formula; symmetry; case; method; remark; result
CuAsF4; Cmmm, orthorhombic; at 8 GPa; WC; -; calculated E_gap 0.0 eV
ScCuTe2; P3m1; -; SevenNet-l3i5 (machine-learned potential); -; volume per atom 26 A^3/atom
ordered Mg0.5Cd0.5SnO3; Pmn21, orthorhombic; +0.75% biaxial strain in the (001) plane; GGA-PBEsol; -; "lattice parameter a 7.889 angstrom; b-axis lattice constant 5.567 angstrom; cell parameter along the c axis 5.337 angstrom; density 6.662 g/cm³; average nearest-neighbour interatomic distance 2.089 angstrom; shortest center-to-vertex distance in the O coordination polyhedron 2.053 angstrom"
ordered In0.25Ga0.75P; Cm, monoclinic; +2.4% biaxial strain in the (100) plane; GFN1-xTB (tight binding); -; volume per atom 24 A^3/atom
In2GaAsSb2; P3m1, trigonal; -; PET-OMat-S (machine-learned potential); -; E_form -0.1 eV atom⁻¹
ordered KSn0.5Ge0.5I3; Pm, monoclinic; -; r²SCAN; doubtful; reciprocal of the direction-averaged inverse hole effective mass 0.885 m0
In2O3; P-3m1, trigonal; on the lattice of Gd2O3; GGA-PBEsol; -; "average nearest-neighbour interatomic distance 2.286 angstrom; mean In-site bond distance (CN = 7) 2.395 angstrom"
wurtzite GaN; P63mc; +1.8% shear strain between [0001] and [11-20]; GGA-PBE; -; "average nearest-neighbour interatomic distance 1.964 angstrom; shortest center-to-vertex distance in the N coordination polyhedron 1.964 angstrom; maximum first-shell bond length around nitrogen 1.976 angstrom"